r²SCAN predicts that MnAl2GeN4 [Pmn21, orthorhombic] has a magnetization M of 0.00 μB/atom.

r²SCAN predicts that Nb4O9 [P4/m, tetragonal] has a magnetization M of 0.00 μB/atom.

HSE06+D3 gives HgHSF [P21/m, monoclinic] a magnetization M of 0.00 μB/atom.

r2SCAN+U gives Li3Fe5O8 [P21/m, monoclinic] (remark: the magnetic order is undecided) a magnetization M of 0.94 μB/atom.